Simulation summary

| crystal | symmetry | system | theory | average nearest-neighbor distance ⟨d<sub>NN</sub>⟩ [Å] | film thickness (nucleus to nucleus) [Å] | closest atom–atom distance [Å] |
|---|---|---|---|---|---|---|
| (111) AuSn<sub>2</sub> surface | Fm-3m | 15.3 Å thin film | DFT (LDA) | 2.844 | 13.22 | 2.821 |
| (110) ordered Zr<sub>0.5</sub>Ti<sub>0.5</sub>Si<sub>2</sub> surface | F222 | 4.2 Å thin film | DFT-PBEsol | 2.463 | 3.014 | 2.390 |